First-principles data

F-43m GaSb (110) on top of R3m GeTe (11-20) was studied in r2SCAN+rVV10, where its W_sep equals 0.881 J m-2, its shortest distance across the interface equals 2.72 Å and its interfacial dipole equals -0.193 eV. Within r2SCAN+rVV10, Fm-3m Pt(100) on Pm-3m BaMoO3(100) is found to have a W_sep of 2.33 J m-2, a shortest distance across the interface of 2.19 Å and a contact potential difference of 2.53 eV.